Compound; Case; Functional; Remark; Result
clean Ru(0001); "reaction MoO2Cl2 → MoO2Cl2* (between the inhibitors) at a full inhibitor layer of trimethoxy(propyl)silane (bound by Si(nPr)(OMe)3 → SiC6H15O3* + ½ H2; 1.9 per nm²), 1.57 nm² supercell, gas pressure 10 Pa"; transition-state theory on optB88-vdW//r²SCAN+rVV10; "not checked against measurements; from a constrained structure, not a true saddle; the adsorbed precursor is ionized, so this holds only at about one per cell; the inhibitors move aside, over an unknown barrier; the top may be a constrained point on the way into the layer; with estimated vibrations"; log10(k/s⁻¹) from the adsorbed state at 400 °C 7.2
OH-terminated amorphous SiO₂ (4.1 OH nm⁻²); "reaction O-[C2H6ClSi]* + Hf(NMe2)4 → O-Hf(NMe2)3* + [C2H6ClSi]NMe2 (Hf(NMe2)4 = tetrakis(dimethylamido)hafnium) at a full inhibitor layer of dichlorodimethylsilane (bound by SiMe2Cl2 + H* → SiC2H6Cl* + HCl; 2.8 per nm²), 1.45 nm² supercell, gas pressure 10 Pa"; transition-state theory on ωB97M-V//r²SCAN+rVV10; "not checked against measurements; an unconfirmed saddle; one patch of a glass that a learned potential made; the slab has a lower form; with estimated vibrations"; log10(k/s⁻¹) from the adsorbed state at 250 °C -14.5
bare W(110); "reaction [C8H20NSi]* + Hf(NMe2)4 → NMe2* + [C8H20NSi]Hf(NMe2)3* (Hf(NMe2)4 = tetrakis(dimethylamido)hafnium) at a full inhibitor layer of butyl(dimethylamino)dimethylsilane (bound by SiMe2(nBu)(NMe2) → SiC8H20N* + ½ H2; 2.0 per nm²), 1.48 nm² cell, gas at 10 Pa"; transition-state theory on optB88-vdW//r²SCAN+rVV10; "not checked against measurements; from a constrained structure, not a true saddle; with estimated vibrations"; log10(k/s⁻¹) from the adsorbed state at 250 °C -20.8
amorphous Al2O3 with 7.2 OH per nm²; "reaction Mo(CO)6 → Mo(CO)5* + CO at a full inhibitor layer of ethanethiol (bound by EtSH + OH* → C2H5S* + H2O; 4.5 per nm²), less one molecule per cell,, 1.11 nm² cell, gas at 10 Pa"; transition-state theory on ωB97M-V//r²SCAN+rVV10; "not checked against measurements; one patch of a glass that a learned potential made; the slab has a lower form; with estimated vibrations"; log10(k/s⁻¹) from the adsorbed state at 250 °C -0.4
OH-terminated amorphous HfO₂ (6.7 OH nm⁻²); "reaction Ru(tmm)(CO)3 → Ru(tmm)(CO)2* + CO (Ru(tmm)(CO)3 = tricarbonyl(trimethylenemethane)ruthenium) at a full inhibitor layer of butylphosphonic acid (bound by BuPO3H2 + OH* → PC4H10O3* + H2O; 3.3 per nm²), 1.19 nm² supercell, gas pressure 10 Pa"; transition-state theory on rev-vdW-DF2//r²SCAN+rVV10; "not checked against measurements; a higher saddle may lie on the way; an unconfirmed saddle; an upper limit; one patch of a glass that a learned potential made; with estimated vibrations"; log10(k/s⁻¹) from the adsorbed state at 250 °C -19.0
amorphous Si3N4 with 4.3 NH2 and 4.3 NH per nm²; "reaction [C4H11N]* + MoCl5 → [C4H11N]·MoCl5 at a full inhibitor layer of butylamine (bound by BuNH2 → C4H11N*; 1.7 per nm²), 1.16 nm² cell, gas at 10 Pa"; transition-state theory on rev-vdW-DF2//r²SCAN+rVV10; "not checked against measurements; an unconfirmed saddle; its edge-sharing tetrahedra may be unusually reactive; one patch of a glass that a learned potential made; the slab has a lower form; with estimated vibrations"; log10(k/s⁻¹) from the adsorbed state at 400 °C 4.1
bare Mo(110); "reaction [CH3O3S]* + MoO2Cl2 → Cl* + [CH3O3S]MoO2Cl* at a full inhibitor layer of methanesulfonic acid (bound by MeSO3H → CH3SO3* + ½ H2; 5.9 per nm²), 1.54 nm² cell, gas at 10 Pa"; transition-state theory on optB88-vdW//r²SCAN+rVV10; "not checked against measurements; the top may be a constrained point on the way into the layer; with estimated vibrations"; log10(k/s⁻¹) from the adsorbed state at 400 °C -1.8
bare (100) face of TiN; "reaction RuCp2 → C10H9Ru* + H* (by C-H scission, with the H going to the surface's N; RuCp2 = bis(cyclopentadienyl)ruthenium) at a full inhibitor layer of trimethoxy(propyl)silane (bound by Si(nPr)(OMe)3 → SiC5H13O2* + CH3O*; 1.7 per nm²), 1.78 nm² supercell, gas pressure 10 Pa"; transition-state theory on optB88-vdW//r²SCAN+rVV10; "not checked against measurements; with estimated vibrations"; log10(k/s⁻¹) from the adsorbed state at 250 °C -6.3
hydroxylated monoclinic ZrO₂(1̄11) with 4.5 bridging OH nm⁻²; "reaction O-[C3H9Si]* + Ru(EtCp)2 → O-Ru(EtCp)* + [C3H9Si]EtCp (Ru(EtCp)2 = bis(ethylcyclopentadienyl)ruthenium) at a full inhibitor layer of (dimethylamino)trimethylsilane (bound by SiMe3(NMe2) + H* → SiC3H9* + C2H7N; 3.0 per nm²), 1.33 nm² supercell, gas pressure 10 Pa"; transition-state theory on rev-vdW-DF2//r²SCAN+rVV10; "not checked against measurements; from a constrained structure, not a true saddle; with estimated vibrations"; log10(k/s⁻¹) from the adsorbed state at 250 °C -47.2
clean Cu(111); "reaction Ru(tmm)(CO)3 → Ru(tmm)(CO)2* + CO* (Ru(tmm)(CO)3 = tricarbonyl(trimethylenemethane)ruthenium) at a full inhibitor layer of methanethiol (bound by MeSH → CH3S* + ½ H2; 6.1 per nm²), less one molecule per cell,, 1.48 nm² supercell, gas pressure 10 Pa"; transition-state theory on rev-vdW-DF2//r²SCAN+rVV10; "not checked against measurements; a spectator ligand has slipped on or left its metal; an unconfirmed saddle; the inhibitors move aside, over an unknown barrier; the top may be a constrained point on the way into the layer; with estimated vibrations"; log10(k/s⁻¹) from the adsorbed state at 250 °C -5.2